Computed values

Within r2SCAN+rVV10, hexagonal Ca5Sb3Br (P63/mcm) is found to have a Sb 5s electron count per atom (filled states) of 1.8, a mean energy of the filled antimony 5s states measured from the valence band edge of -9.47 eV, a Sb 5p electron count per atom (filled states) of 4.9, a mean energy of the filled antimony 5p states measured from the valence band edge of -2.55 eV, a Br 4p electron count per atom (filled states) of 5.7 and a mean energy of the filled bromine 4p states measured from the valence band edge of -6.19 eV. rhombohedral Ra2NBr (R-3m) was studied in r2SCAN+rVV10, where its N 2p electron count per atom (filled states) equals 4.8, its mean energy of the filled nitrogen 2p states measured from the valence band edge equals -0.61 eV, its Br 4p electron count per atom (filled states) equals 5.8 and its mean energy of the filled bromine 4p states measured from the valence band edge equals -4.25 eV. Within r2SCAN, hexagonal intermetallic ScGa2 (P6/mmm) is found to have a Sc 3d electron count per atom (filled states) of 2.0, a centroid of the occupied Sc 3d PDOS (EF = 0) of -1.96 eV, a Ga 4s electron count per atom (filled states) of 1.0, a centroid of the occupied Ga 4s PDOS (EF = 0) of -7.60 eV, a Ga 4p electron count per atom (filled states) of 2.3 and a centroid of the occupied Ga 4p PDOS (EF = 0) of -3.70 eV. Within r2SCAN, tetragonal intermetallic Sc3ZrBi2 (P-4m2) is found to have a Sc 3d electron count per atom (filled states) of 1.9, a centroid of the occupied Sc 3d PDOS (EF = 0) of -1.64 eV, a Zr 4d electron count per atom (filled states) of 3.3, a centroid of the occupied Zr 4d PDOS (EF = 0) of -1.65 eV, a Bi 6s electron count per atom (filled states) of 1.6 and a centroid of the occupied Bi 6s PDOS (EF = 0) of -11.77 eV. Hf2Pt2In (P4/mbm) was studied in r2SCAN, where its Hf 5d electron count per atom (filled states) equals 2.9, its centroid of the occupied Hf 5d PDOS (EF = 0) equals -3.16 eV, its Pt 5d electron count per atom (filled states) equals 8.9, its centroid of the occupied Pt 5d PDOS (EF = 0) equals -4.19 eV, its In 5s electron count per atom (filled states) equals 1.1 and its centroid of the occupied In 5s PDOS (EF = 0) equals -6.32 eV. orthorhombic calcium rhodium silicide Ca3Rh3Si2 (Pnma) was studied in r2SCAN, where its Rh 4d electron count per atom (filled states) equals 8.7, its centroid of the occupied Rh 4d PDOS (EF = 0) equals -2.41 eV, its Si 3p electron count per atom (filled states) equals 3.1 and its centroid of the occupied Si 3p PDOS (EF = 0) equals -3.30 eV. orthorhombic actinium palladium fluoride AcPd2F8 (Immm) was studied in r2SCAN, where its Pd 4d electron count per atom (filled states) equals 8.1, its centroid of the occupied Pd 4d PDOS (EF = 0) equals -3.03 eV, its Ac 6d electron count per atom (filled states) equals 0.8, its centroid of the occupied Ac 6d PDOS (EF = 0) equals -4.76 eV, its Ac 5f electron count per atom (filled states) equals 0.4 and its centroid of the occupied Ac 5f PDOS (EF = 0) equals -4.16 eV. Within r2SCAN, tetragonal chromium nickel germanide CrNi15Ge4 (P4/mmm) is found to have a Ge 4p electron count per atom (filled states) of 3.1 and a centroid of the occupied Ge 4p PDOS (EF = 0) of -4.99 eV. Within r2SCAN+rVV10, rhombohedral AgAsP2Se6 (R-3) is found to have a Se 4p electron count per atom (filled states) of 4.4 and a mean energy of the filled selenium 4p states measured from the valence band edge of -2.94 eV. Within r2SCAN, Ir4PtAl5 (P4/mmm) is found to have an Ir 5d electron count per atom (filled states) of 8.2, a centroid of the occupied Ir 5d PDOS (EF = 0) of -3.89 eV, a Pt 5d electron count per atom (filled states) of 9.1, a centroid of the occupied Pt 5d PDOS (EF = 0) of -4.45 eV, an Al 3p electron count per atom (filled states) of 2.2 and a centroid of the occupied Al 3p PDOS (EF = 0) of -5.44 eV. Within r2SCAN+U, monoclinic MnSb3(PO4)4 (Pm) is found to have a Mn 3d electron count per atom (filled states) of 4.9, a centroid of the occupied Mn 3d PDOS (EF = 0) of -3.96 eV, a Sb 5s electron count per atom (filled states) of 1.7, a centroid of the occupied Sb 5s PDOS (EF = 0) of -6.55 eV, a Sb 5p electron count per atom (filled states) of 1.4 and a centroid of the occupied Sb 5p PDOS (EF = 0) of -5.37 eV. Within r2SCAN+rVV10, orthorhombic Y3SbS (Pnma) is found to have an Y 4d electron count per atom (filled states) of 2.2, a centroid of the occupied Y 4d PDOS (EF = 0) of -2.26 eV, a Sb 5s electron count per atom (filled states) of 1.5, a centroid of the occupied Sb 5s PDOS (EF = 0) of -9.80 eV, a Sb 5p electron count per atom (filled states) of 3.8 and a centroid of the occupied Sb 5p PDOS (EF = 0) of -3.06 eV. BiAuO2 (R-3m) was studied in r2SCAN, where its O 2p electron count per atom (filled states) equals 5.0 and its mean energy of the filled oxygen 2p states measured from the valence band edge equals -3.86 eV. Within r2SCAN, monoclinic EuRu(PO4)2 (C2/m) is found to have a P 3p electron count per atom (filled states) of 1.0, a centroid of the occupied P 3p PDOS (EF = 0) of -7.26 eV, an O 2p electron count per atom (filled states) of 5.0 and a centroid of the occupied O 2p PDOS (EF = 0) of -5.09 eV. Within r2SCAN, Y2RuPd3Si4 (P-4m2) is found to have a Si 3p electron count per atom (filled states) of 2.9 and a centroid of the occupied Si 3p PDOS (EF = 0) of -3.83 eV. PaNp2O6 (Immm) was studied in r2SCAN+U, where its Pa 6d electron count per atom (filled states) equals 1.5, its centroid of the occupied Pa 6d PDOS (EF = 0) equals -6.09 eV, its Pa 5f electron count per atom (filled states) equals 1.5, its centroid of the occupied Pa 5f PDOS (EF = 0) equals -4.45 eV, its Np 6d electron count per atom (filled states) equals 1.3 and its centroid of the occupied Np 6d PDOS (EF = 0) equals -5.62 eV. Within r2SCAN, Y2ZrAg (P4/mmm) is found to have an Y 4d electron count per atom (filled states) of 2.2, a centroid of the occupied Y 4d PDOS (EF = 0) of -1.24 eV, a Zr 4d electron count per atom (filled states) of 3.1, a centroid of the occupied Zr 4d PDOS (EF = 0) of -0.87 eV, an Ag 4d electron count per atom (filled states) of 9.8 and a centroid of the occupied Ag 4d PDOS (EF = 0) of -5.12 eV. Within r2SCAN, hexagonal lanthanum zirconium nitride LaZr3N4 (P63/mmc) is found to have a La 5d electron count per atom (filled states) of 1.7, a centroid of the occupied La 5d PDOS (EF = 0) of -3.26 eV, a La 4f electron count per atom (filled states) of 0.3, a centroid of the occupied La 4f PDOS (EF = 0) of -2.53 eV, a Zr 4d electron count per atom (filled states) of 2.3 and a centroid of the occupied Zr 4d PDOS (EF = 0) of -4.19 eV. orthorhombic Ba6Si2Bi (Immm) was studied in r2SCAN, where its Bi 6p electron count per atom (filled states) equals 4.9 and its centroid of the occupied Bi 6p PDOS (EF = 0) equals -1.95 eV. C13H9IN2O6 (P-1) was studied in r2SCAN+rVV10, where its N 2p electron count per atom (filled states) equals 2.6, its mean energy of the filled nitrogen 2p states measured from the valence band edge equals -7.00 eV, its I 5p electron count per atom (filled states) equals 4.8 and its mean energy of the filled iodine 5p states measured from the valence band edge equals -1.27 eV. monoclinic intermetallic CaMg3Ir (P21/m) was studied in r2SCAN, where its Ir 5d electron count per atom (filled states) equals 8.8 and its centroid of the occupied Ir 5d PDOS (EF = 0) equals -2.03 eV. NbCuZnIn (Pmmm) was studied in r2SCAN, where its In 5s electron count per atom (filled states) equals 1.2, its centroid of the occupied In 5s PDOS (EF = 0) equals -6.18 eV, its In 5p electron count per atom (filled states) equals 2.5 and its centroid of the occupied In 5p PDOS (EF = 0) equals -3.32 eV. Within r2SCAN, Sc3ZnIn (Cmcm) is found to have a Sc 3d electron count per atom (filled states) of 1.9, a centroid of the occupied Sc 3d PDOS (EF = 0) of -1.38 eV, a Zn 3d electron count per atom (filled states) of 10, a centroid of the occupied Zn 3d PDOS (EF = 0) of -7.27 eV, an In 5s electron count per atom (filled states) of 1.3 and a centroid of the occupied In 5s PDOS (EF = 0) of -6.11 eV. Within r2SCAN+U+rVV10, monoclinic cesium rubidium titanium chloride Cs2RbTiCl6 (C2/m) is found to have a Cs 5p electron count per atom (filled states) of 6.0, a mean energy of the filled cesium 5p states measured from the valence band edge of -7.81 eV, a Rb 4p electron count per atom (filled states) of 6.0, a mean energy of the filled rubidium 4p states measured from the valence band edge of -10.18 eV, a Ti 3d electron count per atom (filled states) of 2.4 and a Cl 3p electron count per atom (filled states) of 5.6.